trigonal Al₃Fe₂ in P3̄m1, #164 / DFT-LDA (remark: not the ground state; doubtful) / lowest zone-center optical phonon frequency (negative if imaginary): 145.0 1/cm